{"compound": "Pb2CdSnTe4", "space_group": "Cccm, no. 66", "system": "-1.6% uniaxial deformation along [100]", "method": "r2SCAN", "longest distance from Sn to its first shell of neighbours [Å]": 3.179, "mean transverse strain [%]": 0.488}
{"compound": "WSn2S5Se", "space_group": "P3m1, no. 156", "method": "LDA", "theoretical band gap [eV]": 0.00}
{"compound": "MgY2Ni9", "space_group": "R3m, no. 160", "system": "(10-10) plane strained biaxially by +1.5%, remaining dimensions unchanged", "method": "HSE06", "density of states within about 0.4 eV of the Fermi level [states/eV per atom]": 0.270, "spin polarisation near the Fermi level [%]": 6.68, "largest spin moment on one atom [μB]": 0.700}
{"compound": "BaMgCu2P2", "space_group": "P-3m1, no. 164", "method": "r2SCAN", "volume [Å³/atom]": 18.7}
{"compound": "Sr2PdCoSi2", "space_group": "P-4m2, no. 115", "method": "PBEsol+SOC", "density of states within about 0.2 eV of the Fermi level [states/eV per atom]": 0.637, "largest spin moment on one atom [μB]": 0.413, "largest orbital moment on one atom, in size [μB]": 0.021}
{"compound": "CoTiVO4", "space_group": "Cm", "method": "r2SCAN", "formation energy [eV/atom]": -2.42}
{"compound": "CuF3", "space_group": "C2/m, no. 12", "system": "strained +4.5% in shear between [010] and [001]", "method": "PBEsol+DMFT", "largest lasting moment of a d shell in the paramagnet [μB]": 1.799, "largest instantaneous moment of a d shell [μB]": 1.846}
{"compound": "TaMo2W3Al2", "space_group": "C2, no. 5", "method": "r2SCAN", "shortest distance from Mo to its first shell of neighbours [Å]": 2.495, "longest distance from Mo to its first shell of neighbours [Å]": 3.079}
{"compound": "PtVMoSe6", "space_group": "Cm, no. 8", "method": "rev-vdW-DF2", "density of states within about 0.2 eV of the Fermi level [states/eV per atom]": 0.308}
{"compound": "ZnSbAs", "space_group": "P3m1, no. 156", "system": "using the HgSbAs cell parameters", "method": "PBEsol", "remark": "doubtful", "mean Fermi velocity [10⁵ m/s]": 8.174}
{"compound": "C10H4Cl2N4Te4", "space_group": "P21/c, no. 14", "method": "rVV10", "hole mass (harmonic mean over directions) [m_e]": 1.504}
{"compound": "CrTe2", "space_group": "C2/m, no. 12", "system": "collinear up-up-down state", "method": "HSE06", "largest spin moment on one atom [μB]": 3.133}